First-principles data

* α-quartz SiO2(0001) with 9.7 geminal silanols per nm², after 9.7 exchanges per nm² of OH for Cl, one impact of a neutral 50 eV Ar atom, incident along the normal, aimed at a point 0.1 Å from the highest Si atom, on a line that passes 1.31 Å from Cl 1.5 Å above the top and 0.10 Å from Si at the top, slab at 0 K, at the moment of the greatest force on the projectile: r²SCAN+rVV10 on r²SCAN geometries (remark: not checked against measurements; one trajectory, not a mean) relative potential energy (reference: substrate at rest, projectile far from the surface) 17.65 eV
* reconstructed bare β-Si<sub>3</sub>N<sub>4</sub>(0001), one impact of a neutral 25 eV N atom, incident along the normal, aimed at a point 0.1 Å from the highest Si atom, on a line that passes 0.10 Å from Si 0.6 Å below the top and 1.66 Å from N at the top, slab at 0 K, at the moment of the greatest force on the projectile: RPBE on r²SCAN geometries (remark: not checked against measurements; one trajectory, not a mean) relative potential energy (reference: substrate at rest, projectile far from the surface) 17.50 eV
* Si(100)-(2×1):Cl with one Cl per dimer Si atom, one impact of a neutral 25 eV Ne atom, normal incidence at 0 K, aimed 0.1 Å off the highest Si, the path missing an Cl 1.9 Å above the top by 0.75 Å and a top-level Si by 0.10 Å, when the force on the projectile is largest: HSE06 on r²SCAN geometries (remark: not checked against measurements; one trajectory, not a mean) relative potential energy (reference: substrate at rest, projectile far from the surface) 12.16 eV
* Cl-covered Si<sub>0.5</sub>Ge<sub>0.5</sub>(100)(2×1) (two Cl per dimer, one on each atom), one impact of a neutral 50 eV Ar atom, incident at 55° from the normal, on a line that passes 1.64 Å from Cl 2.0 Å above the top and 1.44 Å from Cl 1.9 Å above the top, slab at 0 K, at the moment of the greatest force on the projectile: r2SCAN (remark: not checked against measurements; one trajectory, not a mean) relative potential energy (reference: substrate at rest, projectile far from the surface) 12.22 eV
* monolayer of MoS2, one impact of a neutral 5 eV O atom, incident along the normal, aimed at a point 0.1 Å from the highest Mo atom, on a line that passes 1.77 Å from S at the top and 1.80 Å from S at the top, slab at 0 K, at the moment of the greatest force on the projectile: RPBE on r²SCAN geometries (remark: not checked against measurements; one trajectory, not a mean) relative potential energy (reference: substrate at rest, projectile far from the surface) 2.13 eV
* reconstructed variant of F-bearing amorphous Al<sub>2</sub>O<sub>3</sub>, one impact of a neutral 5 eV H atom, perpendicular incidence, path 1.32 Å from F lying 0.7 Å above the top and 1.45 Å from Al lying 0.5 Å below the top, slab temperature 0 K, at the time of largest force on the projectile: r²SCAN+rVV10 on r²SCAN geometries (remark: not checked against measurements; one trajectory, not a mean; a learned potential made the glass) relative potential energy (reference: substrate at rest, projectile far from the surface) 2.52 eV
* chlorinated monoclinic HfO<sub>2</sub>(-111) with 2.3 terminal and 6.9 bridging Cl per nm², one impact of a neutral 50 eV Ar atom, incident along the normal, aimed at a point 0.1 Å from the highest Hf atom, on a line that passes 0.10 Å from Hf at the top and 1.27 Å from O 1.5 Å below the top, slab at 0 K, at the moment of the greatest force on the projectile: r²SCAN+rVV10 on r²SCAN geometries (remark: not checked against measurements; one trajectory, not a mean) relative potential energy (reference: substrate at rest, projectile far from the surface) 39.11 eV
* clean MgO(100), one impact of a neutral 25 eV Ar atom, incident along the normal, aimed at a point 0.1 Å from the middle of the widest gap between the top atoms, on a line that passes 1.40 Å from O at the top and 1.45 Å from Mg at the top, slab at 0 K, at the moment of the greatest force on the projectile: r2SCAN (remark: not checked against measurements; one trajectory, not a mean) relative potential energy (reference: substrate at rest, projectile far from the surface) 11.63 eV